Calculated properties

formula	symmetry	case	functional	result	experimental value
Bi4Sb2S3	P-3m1	+0.75% biaxial strain in the (0001) plane	rVV10	minimum optical phonon frequency ω_min at the Γ point (imaginary modes negative) -61.14 cm-1	-
CO2 phase I	-	at 4 GPa	HSE06+D3	minimum optical phonon frequency ω_min at the Γ point (imaginary modes negative) 92.23 cm-1	-
Mg4AlSn	P4/mmm	-	PBEsol	minimum optical phonon frequency ω_min at the Γ point (imaginary modes negative) 96.10 cm-1; e-ph resistivity at 300 K (I ∥ ab) 14.16 μΩ-cm; phonon-induced electrical resistivity in the c direction at 300 K 16.99 μΩ-cm; λep 0.288; electron mean free path λ (300 K) 13.73 nm	-
orthorhombic ZnSiN2	Pna21	+1% biaxial strain in the (001) plane, other dimensions held	r2SCAN	minimum optical phonon frequency ω_min at the Γ point (imaginary modes negative) 142.8 cm-1; one-third of the trace of the high-frequency dielectric tensor 4.825; static refractive index n(0) averaged over directions 2.196	ZnSiN2 (Pna21): refractive index 2.179 (film, at 676.4 nm, in the basal plane, TE min guided mode, assumed to be n_x)